DFT results

When the reaction SiH4(g) → SiH3* + H* (dissociative adsorption) at the two atoms of one dimer (bare Ge and bare Ge) on clean Si(001)-2×1, with its top three layers of Ge (2.36 nm² cell) is calculated with r2SCAN+rVV10, the TS distance between the Si and Ge atoms that become bonded is 2.69 Å, the TS distance between the H and Ge atoms that become bonded is 1.66 Å, the TS bond length of the Si–H bond that is cleaved is 1.80 Å and the lower bound on the TS imaginary frequency is 285 cm^-1. We ran r2SCAN+rVV10 on the reaction SiF4(g) → SiF3* + F* (dissociative adsorption) at two bonded surface atoms (bare Ge and bare Ge) on otherwise hydrogen-terminated Ge(110) surface (A = 1.36 nm² per surface cell) and found that its TS distance between the Si and Ge atoms that become bonded is 2.48 Å, its TS distance between the F and Ge atoms that become bonded is 2.63 Å, its TS bond length of the Si–F bond that is cleaved is 1.71 Å and its lower bound on the TS imaginary frequency is 38 cm^-1.